Calculated properties

rev-vdW-DF2//r2SCAN+rVV10 predicts that a neutral Sn atom on Ga's site in 2×2 Ga adatom structure of clean GaN(0001) (1.05 nm² cell) (remark: r2SCAN+rVV10 missed its lab check; the polar slab has an unscreened field) has a segregation energy from the fifth atomic layer to the top atomic layer (a threefold site) (negative if favourable) of -1.90 eV and an energy of segregation to atomic layer 3 from atomic layer 5 (negative values favor segregation) of -0.27 eV.